Computed values

Compound  Space group  Case  Functional  Remark  Result
HfTi3V2Si4Ge2  #25  -  TM  -  atomic volume 15 Å³ per atom
Sc2Te3  P-1  neutral Te vacancy (site 3 of 6), 40-atom cell, Sc-rich  rVV10  doubtful: it includes the strain energy of another functional's geometry  E_form 1.0 eV
In2Ga3AsSb4  #44  (100) slab, film 4.4 angstroms in thickness  DFT (PBEsol)  -  surface energy σ 0.4 J m-2
Ir6CoGa5  #71  (001) slab, film 19.1 angstroms in thickness  DFT-LDA  -  magnetic moment per atom 0.2 μB per atom
MnBiS2Br  C2/m  In substituting for Mn (next to 4 Br and 2 S), 1 in 6  DFT-LDA  not the ground state  calculated energy gap between occupied and unoccupied states 0.048 eV
ZrNb2Te6  C2/m  -  rVV10  -  ΔHf -0.5 eV/atom
Hf3MoC4  #2  N_C (next to 5 Hf and 1 Mo), 1-in-16 replacement  HSE06 hybrid DFT  -  D(E) averaged from about 0.4 eV below to about 0.4 eV above EF 0.253 states/eV per atom
VPt3SSe7  Pm  neutral Se vacancy (site 6 of 7), 24-atom cell  HSE06+D3(BJ)  -  net magnetic moment of the simulation cell (spin only) 3.007 μ_B; maximum atom-resolved spin moment 1.625 μ_B
Mn2Rh3Si  Cmmm  (010) surface, 6.3 Å film  r2SCAN+SOC  -  magnetic moment per atom 1.5 μB per atom
InSbSe3  -  sheet  r2SCAN meta-GGA  -  electron affinity χ 4.7 eV
V15Rh  #221  C_i⁰, calculated in a cell of 32 atoms  HSE06 hybrid DFT  -  D(E) averaged from about 0.4 eV below to about 0.4 eV above EF 0.933 states/eV per atom
In2SiS2Se  #2  two-dimensional (2D) nanosheet, 1 ML  HSE06 hybrid DFT  -  calculated Eg 2.7 eV
In3Al2AsSb4  #5  (100) slab, film 9.9 angstroms in thickness  r2SCAN+SOC  doubtful: it includes the strain energy of another functional's geometry  surface energy σ 0.7 J m-2
Zr6N5  #12  (110) slab, film 9.3 angstroms in thickness  r2SCAN+SOC  doubtful: it includes the strain energy of another functional's geometry  surface energy σ 2.3 J m-2
Fe3GaAl2  P4/mmm  -  HSE06 hybrid DFT  doubtful: the average over energy may be far from the value at the Fermi level itself, and can even change the other way  degree of spin polarisation around EF -34.97 %
Sr2RhCoSi2  #115  Vac_Sr⁰, calculated in a cell of 24 atoms  HSE06 hybrid DFT  -  D(E) averaged from about 0.4 eV below to about 0.4 eV above EF 0.427 states/eV per atom
Rh3Co7  #8  Ru_Rh (next to 10 Co and 2 Rh), 1-in-9 replacement  r2SCAN meta-GGA  -  D(E) averaged from about 0.4 eV below to about 0.4 eV above EF 0.861 states/eV per atom; degree of spin polarisation around EF -52.88 %; net magnetic moment of the simulation cell (spin only) 46.24 μ_B; maximum atom-resolved spin moment 2.062 μ_B
FePt6Cu  #225  Vac_Fe⁰, vs. pure elements, 32 atoms/cell  HSE06 hybrid DFT  not the ground state; doubtful: it includes the strain energy of another functional's geometry  E_form 2.7 eV
W2S3Te  -  Ta substituting for W (next to 5 S and 1 Te) in a sheet, 1 in 12  mBEEF  doubtful  work function φ 6.1 eV
Sc8Fe2In3Ga3  I4/mmm  -  PET-OMat-S (machine-learned potential)  -  isotropic aggregate VS 2.782 km/s; elastic Debye temperature θD 343.3 K
Cd5S3Te2  #160  (11-20) slab, film 6.4 angstroms in thickness  r2SCAN meta-GGA  -  ionization energy 5.8 eV
Pt4Au  #87  -  DFT (PBEsol)  -  D(E) averaged from about 0.2 eV below to about 0.2 eV above EF 1.452 states/eV per atom
NbMo7  #123  W_Nb, 1-in-4 replacement  mTASK  -  D(E) averaged from about 0.4 eV below to about 0.4 eV above EF 0.481 states/eV per atom
LaRhAsO  #129  Vac_La⁰, calculated in a cell of 32 atoms  PBEsol+DMFT  -  largest persistent d-electron local moment in the paramagnet 0.107 μ_B; maximum equal-time d-shell moment 1.223 μ_B
V4AgGaC2  #187  (11-20) slab, film 4.3 angstroms in thickness  r2SCAN meta-GGA  -  calculated Eg 0.0 eV
In3Al2P4As  #5  (100) slab, film 4.5 angstroms in thickness  r2SCAN meta-GGA  -  calculated smallest direct gap 1.302 eV
InGaAl4Sb6  #8  -  HSE06 hybrid DFT  -  mean Sb–neighbor distance (4 nearest neighbors) 2.697 Å
Ag5Cu2  #139  Mg_Ag (site 3 of 3), 1-in-25 replacement  optPBE-vdW  -  D(E) averaged from about 0.4 eV below to about 0.4 eV above EF 0.281 states/eV per atom
LaZnPO  #129  (101) slab, film 7.3 angstroms in thickness  PET-OMAD-S (machine-learned potential)  -  surface energy σ 0.6 J m-2
TiSiGe  Fdd2  -  PET-MAD-S 1.6 (machine-learned potential)  -  ΔHf -0.4 eV/atom
Rb4CuSi2O7  #2  Vac_Rb⁰ (11-fold site), calculated in a cell of 28 atoms  WC  -  net magnetic moment of the simulation cell (spin only) 1 μ_B; maximum atom-resolved spin moment 0.257 μ_B
Hf2TiS6  -  Vac_Ti⁰ in a sheet, vs. pure elements, 36 atoms/cell  DFT (PBEsol)  doubtful  E_form 8.3 eV